Simulation summary

Within DFT (r2SCAN), interstitial aluminum (Alᵢ) in Hf₂InN (space group P6₃/mmc, hexagonal) is found to have a binding energy E_b of one inserted Al atom of -2.89 eV, a voltage for inserting one aluminum atom of -0.96 V, a ΔV_rel(Al_i) of 13.6 Å3 and a difference in total cell magnetic moment (with minus without one interstitial Al atom) of 0.00 μ_B.

Pd8HfO(Se2O5)6(Se2O6)(SeO3) (space group P1) was studied in r²SCAN+rVV10, where its density equals 5.32 g/cm^3, its decomposition energy (negative if stable) equals 41 meV per atom and its E_coh equals 3.91 eV/atom.

The (101) face of L10 CoPd was studied in DFT (r2SCAN), where its surface energy equals 1.66 J/m².

Within DFT (r2SCAN), Li₂CaGd₃Ru₂O₁₂ (space group P1, triclinic) is found to have an enthalpy of formation of -2.53 eV/atom.

Within DFT (r2SCAN), TlNb₆Te₈ (space group P-3, trigonal) is found to have an average volume per atom of 24.9 Å3/atom.

Within r²SCAN+rVV10, wolframite-type ScTaO4 (space group P2/c) is found to have an enthalpy of formation of -3.53 eV/atom.

Within hybrid DFT (HSE06), AgS₂ (space group P2₁/c, monoclinic) is found to have a calculated smallest direct gap of 2.15 eV.

Within hybrid DFT (HSE06), SbS7F48 (space group Im-3m) is found to have a calculated E_gap of 0.00 eV.

The (10-11) surface of Fe3Ga2 (space group R-3m) was studied in DFT (r2SCAN), where its surface energy equals 1.63 J/m².

Co₃OsO₈ (space group Immm, orthorhombic) was studied in DFT (r2SCAN), where its enthalpy of formation equals -1.21 eV/atom.

Within r²SCAN-L, interstitial carbon (Cᵢ) in C49-TiSi₂ is found to have a binding energy E_b of one inserted C atom of -2.38 eV, a ΔV_rel(C_i) of 11.3 Å3 and a difference in total cell magnetic moment (with minus without one interstitial C atom) of 0.00 μ_B.

Within hybrid DFT (HSE06), CuScSeS (space group C2/m, monoclinic) is found to have a calculated smallest direct gap of 1.73 eV and a calculated band gap in the presence of spin-orbit coupling of 1.58 eV.

Within DFT (r2SCAN), the (001) surface of MoPd2 (space group Immm) is found to have a workfunction of 5.07 eV.

LaIr₂Ga₂ (space group P4/nmm, tetragonal) was studied in DFT (PBEsol), where its enthalpy of formation equals -0.71 eV/atom.

Y₂MnCo₂ (space group Immm, orthorhombic) was studied in DFT (r2SCAN), where its average volume per atom equals 18.8 Å3/atom.

Within DFT (r2SCAN), Ti₃Ga₃Al₂ (space group Pmmm, orthorhombic) is found to have a bulk modulus of 118 GPa.